GGA-PBEsol gives Ga6AlSb7 [Imm2] (at 6 GPa) a V/N of 26 A^3/atom. GGA-PBEsol gives hexagonal copper monoxide [P6_3/mmc, hexagonal] (remark: doubtful) a density of states within about 0.4 eV of the Fermi energy of 0.945 states/eV per atom. r2SCAN+D3(BJ) gives monoclinic SbGaSe2Te [C2/m, monoclinic] (+2% (100) biaxial strain) a V/N of 27 A^3/atom. GLLB-SC predicts that monoclinic YGaAl4N6 [Cm, monoclinic] has an electron band mass of 0.31 m₀. rSCAN gives tetragonal Sr2FeNiO6 [P4/mmm, tetragonal] (+3.38% [001]/[100] shear strain) a density of states within about 0.2 eV of the Fermi energy of 0.358 states/eV per atom and a largest local magnetic moment (spin contribution) of 3.193 μB. GGA-PBEsol gives trigonal In2GaPAs2 [P3m1, trigonal] (+1% [0001] uniaxial strain) a V/N of 26 A^3/atom. GGA-PBE predicts that rhombohedral MgInAlO4 [R3m, rhombohedral] (remark: without LO-TO splitting) has a highest phonon wavenumber at q = 0 (without LO–TO splitting) of 686 1/cm. r²SCAN gives a two-dimensional structure of MoZrTiS6 a net spin moment of 0.2 μB/atom.